Simulation summary

rhombohedral Cd1 Pb3 S2 Se2 (R3m, no. 160), under +1.2% shear between [11-20] and [1-100] by r²SCAN (remark: without LO-TO splitting) -> highest optical phonon frequency at Γ 234 cm^-1
orthorhombic Cr2 Mo1 Nb2 Ta1 (Cmmm, no. 65), +2.4% biaxial (010) strain at constant perpendicular cell length by HSE (remark: without LO-TO splitting) -> highest optical phonon frequency at Γ 246 cm^-1
cubic Cl6 Cs2 Li1 Tl1 (Fm-3m, no. 225), under biaxial strain of +1% in the (001) plane by r²SCAN (remark: without LO-TO splitting) -> highest optical phonon frequency at Γ 261 cm^-1
hexagonal H1 I1 O1 Sr1 (P63mc, no. 186) by SevenNet-0 (machine-learned potential) (remark: without LO-TO splitting) -> highest optical phonon frequency at Γ 3627 cm^-1
potassium nitrate-III by GGA-PBEsol (remark: without LO-TO splitting) -> highest optical phonon frequency at Γ 1370 cm^-1
monoclinic Cs1 I4 In2 Tl1 (P2/m, no. 10), +0.5% [010] uniaxial strain by r²SCAN (remark: without LO-TO splitting) -> highest optical phonon frequency at Γ 77 cm^-1
trigonal Ca2 In2 Se5 (P-3m1, no. 164) by r2SCAN+D3(BJ) (remark: without LO-TO splitting) -> highest optical phonon frequency at Γ 291 cm^-1
Sr2Ca2Bi2S (I4/mmm), -1.5% uniaxial strain along [001] by r²SCAN (remark: without LO-TO splitting) -> highest optical phonon frequency at Γ 388 cm^-1
triclinic Br1 Cl5 Lu1 Na3 (P1, no. 1) by r²SCAN (remark: without LO-TO splitting) -> highest optical phonon frequency at Γ 269 cm^-1
hexagonal Au1 In1 Y1 (P-62m, no. 189), at the lattice parameters of YPdIn by GGA-PBEsol (remark: without LO-TO splitting) -> highest optical phonon frequency at Γ 190 cm^-1
CaMgIn (P4/nmm) by GGA-PBEsol (remark: without LO-TO splitting) -> highest optical phonon frequency at Γ 238 cm^-1
tetragonal Ag2 I4 Te1 (I4/m, no. 87), under biaxial strain of +0.8% in the (100) plane by GFN1-xTB (tight binding) (remark: without LO-TO splitting) -> highest optical phonon frequency at Γ 169 cm^-1